formula & space group & case & method & result \\
\hline
Ge$_{2}$SSe & P2$_{1}$/m, #11 & -1.5% strain applied along the [010] axis & rev-vdW-DF2 & longest Se–X distance (X = first-shell neighbor) 2.603 angstrom; mean strain normal to the load axis 0.726 % \\
PtHfSe$_{4}$ & C2/m, #12 & (100) plane strained biaxially by -2% & r2SCAN+rVV10 & longest Se–X distance (X = first-shell neighbor) 2.654 angstrom; out-of-plane strain ε$_{⊥}$ for the (100) orientation 1.776 % \\